At the HSE12 level, the (100) surface of PtTe5 in Cmmm (8.2 Å film) (remark: doubtful) shows a mean density of states in a window of roughly ±0.2 eV centred on EF of 0.473 states/eV per atom. At the OFR2 level, SnZnRh in F-43m shows a mean density of states in a window of roughly ±0.2 eV centred on EF of 0.508 states/eV per atom and a mean magnitude of the group velocity on the Fermi surface of 8.267 10⁵ m/s. At the r²SCAN level, the (11-20) surface of Ca2Mg2Cu in R-3m (5.2 Å film) shows a mean density of states in a window of roughly ±0.2 eV centred on EF of 0.720 states/eV per atom. According to SG4, the (10-10) surface of Hf2Co3Al in P63/mmc (13.0 Å film) has a mean density of states in a window of roughly ±0.2 eV centred on EF of 0.948 states/eV per atom. According to vdW-DF3-opt2, the BiGa4In (11-20) surface in P6/mmm (thickness t = 9.5 Å) (remark: doubtful) has a mean density of states in a window of roughly ±0.2 eV centred on EF of 0.381 states/eV per atom. At the r²SCAN level, the Ag8Ge (100) surface in I4/mmm (thickness t = 8.6 Å) shows a mean density of states in a window of roughly ±0.2 eV centred on EF of 0.273 states/eV per atom. According to HSE, CrMo3Nb4 in P4/mmm has a mean density of states in a window of roughly ±0.2 eV centred on EF of 0.572 states/eV per atom. According to r²SCAN, ζ′-SnAu5 has a mean density of states in a window of roughly ±0.2 eV centred on EF of 0.256 states/eV per atom. At the GGA-PBEsol level, Fe4NiAl5 in P4/mmm shows a mean density of states in a window of roughly ±0.2 eV centred on EF of 0.939 states/eV per atom, a spin polarization near EF of -62.11 %, a GH of 108.1 GPa, a Young's modulus E in the Hill approximation of 271.9 GPa, a stiffness matrix element C11 of 274.1 GPa and a stiffness matrix element C12 of 148.0 GPa. According to HSE, the (001) surface of Ga2Al in P4/mmm (6.1 Å film) has a mean density of states in a window of roughly ±0.2 eV centred on EF of 0.492 states/eV per atom. According to r²SCAN, Np2Pt2In in P4/mbm has a mean density of states in a window of roughly ±0.2 eV centred on EF of 0.913 states/eV per atom, a spin polarization near EF of 43.74 % and a maximum atom-resolved spin moment of 3.628 μB. According to r²SCAN, the Ga2InAuLa (100) surface in Imm2 (thickness t = 6.5 Å) has a mean density of states in a window of roughly ±0.2 eV centred on EF of 0.526 states/eV per atom. According to r²SCAN, the Al6CuCo5 (010) surface in Cmmm (thickness t = 18.2 Å) (remark: doubtful: the run may have ended in a false, metastable or unconverged electronic or spin state) has a mean density of states in a window of roughly ±0.2 eV centred on EF of 0.416 states/eV per atom, a spin polarization near EF of 20.17 % and a maximum atom-resolved spin moment of 0.994 μB. At the HISS level, the Ga5MnSc6 (001) surface in Immm (thickness t = 20.8 Å) shows a mean density of states in a window of roughly ±0.2 eV centred on EF of 0.254 states/eV per atom. At the HSE level, the GaPd6Ba2As (11-20) surface in R-3m (thickness t = 9.9 Å) shows a mean density of states in a window of roughly ±0.2 eV centred on EF of 0.330 states/eV per atom. At the HSE level, the (11-20) surface of MgLaPt4Al2 in R-3m (4.3 Å film) (remark: doubtful) shows a mean density of states in a window of roughly ±0.2 eV centred on EF of 0.367 states/eV per atom. At the SCAN+rVV10 level, the ZnAgPdCa (11-20) surface in R3m (thickness t = 8.8 Å) shows a mean density of states in a window of roughly ±0.2 eV centred on EF of 0.410 states/eV per atom. According to GGA-PBEsol, the WCo2Si2 (100) surface in I4/mmm (thickness t = 3.5 Å) has a mean density of states in a window of roughly ±0.2 eV centred on EF of 1.037 states/eV per atom, a spin polarization near EF of 3.59 % and a maximum atom-resolved spin moment of 0.654 μB. According to DFT-LDA, the LaBa3O4 (110) surface in Pmn2_1 (thickness t = 11.5 Å) has a mean density of states in a window of roughly ±0.2 eV centred on EF of 0.380 states/eV per atom. At the r²SCAN level, the Ag6Pd2Pt (100) surface in C2/m (thickness t = 16.9 Å) shows a mean density of states in a window of roughly ±0.2 eV centred on EF of 0.289 states/eV per atom. At the GGA-PBEsol level, the (110) surface of CrMnRuSb in F-43m (4.3 Å film) shows a mean density of states in a window of roughly ±0.2 eV centred on EF of 0.994 states/eV per atom and a maximum atom-resolved spin moment of 3.752 μB. According to GGA-PBEsol, the SnBa3N (11-20) surface in P6_3/mmc (thickness t = 11.3 Å) has a mean density of states in a window of roughly ±0.2 eV centred on EF of 0.830 states/eV per atom. At the PBEsol+SOC level, the Fe2YGeP (100) surface in I4mm (thickness t = 3.9 Å) shows a mean density of states in a window of roughly ±0.2 eV centred on EF of 0.705 states/eV per atom, a maximum atom-resolved spin moment of 1.250 μB and a maximum magnitude of the site-projected orbital moment of 0.042 μB. At the r²SCAN level, the W2Nb5Ta (100) surface in I4/mmm (thickness t = 4.6 Å) shows a mean density of states in a window of roughly ±0.2 eV centred on EF of 1.376 states/eV per atom.